Within r2SCAN+rVV10, the reaction O-ZnCl* + Sb(SiMe3)3 → O-Zn(Sb(SiMe3)2)* + SiMe3Cl (ligand swap with a co-reactant; following O-H* + ZnCl2 → O-ZnCl* + HCl; the grafted Zn is bonded to one O and one OH of the surface) on α-cristobalite SiO2(101) terminated by 4.9 non-geminal single silanol groups per nm² (1.63 nm² cell) is found to have a zero-point correction to the activation barrier (from the adsorbed state) of -0.01 eV, a zero-point correction to the transition-state energy (relative to the separated reactants) of -0.02 eV, a zero-point correction to the adsorption energy before reaction of -0.01 eV and a zero-point correction to the reaction energy (from the separated reactants to the separated products) of 0.00 eV. Within ωB97M-V//ωB97X-D3(BJ), the gas-phase dissociative ionization e⁻ + SbMe2Ph → SbMe2 + Ph⁺ + 2 e⁻ (remark: not checked against measurements) is found to have a thermochemical threshold energy at 0 K of 11.04 eV. Within HISS, Cl_O in amorphous In-Ga-Zn-O (In:Ga:Zn = 1:1:4) (remark: a learned potential made the glass; not checked against measurements; a lower hop is often missed; one hop doesn't show how mobile it is) is found to have a standard deviation over sites of the lowest single-hop barrier (charge +1, Cl moves to another place) of 0.55 eV. bromine adatom on a free-standing trigonal-prismatic (2H) MoSe2 monolayer was studied in DFT-HSE06 (remark: a charge is only barely stable), where its highest stable charge equals 1 e and its lowest stable charge equals -1 e. adsorbed Al(CH3CH(CH2)CH3)2Cp on the aluminum-terminated (10-11) face of Ni2Al3 was studied in rev-vdW-DF2 (remark: an adsorbate's ring lies on the surface, and has nearly left its metal), where its zero-point energy change on adsorption equals -0.08 eV, its net Bader charge on the adsorbate equals -1.90 e, its work function change on adsorption (one adsorbate per 1.93 nm²) equals -0.13 eV and its highest harmonic wavenumber of the adsorbate equals 3095 cm-1. ZnO [P6_3mc] (wurtzite structure, in uniaxial strain normal to (10-10), lateral lattice held) was studied in DFT-r2SCAN, where its distance between the Zn-O neighbours that the load stretches most (at 0% tensile strain) equals 1.973 Å, its distance between the Zn-O neighbours that the load stretches most (at 1.2% tensile strain) equals 1.981 Å, its distance between the Zn-O neighbours that the load stretches most (at 3% tensile strain) equals 1.995 Å, its distance between the Zn-O neighbours that the load stretches most (at 6% tensile strain) equals 2.021 Å, its distance between the Zn-O neighbours that the load stretches most (at 9% tensile strain) equals 2.056 Å and its distance between the Zn-O neighbours that the load stretches most (at 12% tensile strain) equals 2.100 Å. Cleavage fracture on a (111) plane decorated with Y_Rh substitutional defects in Rh [Fm-3m] (4.0 Y per nm² or 1 per 4 primitive cells of the plane, neutral cell, cut between atomic planes 2.19 Å apart) was studied in PBEsol on rescaled r2SCAN geometries (remark: the same calculation in r2SCAN missed its lab check; may be of another magnetic state), where its change in the relaxed work of separation per Y atom (its segregation energy from the crystal to the new surface, negative if it embrittles) equals -1.48 eV and its relative change in the relaxed work of separation (from the pure crystal's) equals -19.6 %. Within r2SCAN+rVV10, an N atom (in C6H18N3Ti; bonded to 2 C and Ti, and to Ge of the surface) of the adsorbed product of the step Ti(NMe2)4 → Ti(NMe2)3* + NMe2* on bare Ge(100) in the p(2×2) buckled-dimer reconstruction (coverage 0.78 per nm²) (remark: the product may have lower forms) is found to have a bond length N-C of 1.47 Å, a bond length N-Ti of 2.14 Å, a bond length N-Ge (to the surface) of 2.02 Å and a height above the adsorbate-free surface's top heavy atom of 1.2 Å.